Calculated properties

formula & space group & functional & remark & result \\
\hline
Heusler Co$_2$HfSn & No. 225 & r2SCAN & - & highest phonon frequency 232 cm-1; mean phonon frequency 166 cm-1; Debye temperature of the mean phonon frequency 318 K; widest phonon gap 0 cm-1; zero point energy 30.8 meV/atom; isochoric specific heat at 298 K 0.227 J/(g K) \\
Ba3Nb2O7 & I4/mmm & r2SCAN & may be too low, without LO-TO splitting & highest phonon frequency 664 cm-1 \\